{"compound": "monoclinic K2InCoO4", "space_group": "Cm", "method": "DFT-r2SCAN", "remark": "doubtful", "electron band mass [m₀]": 6.94}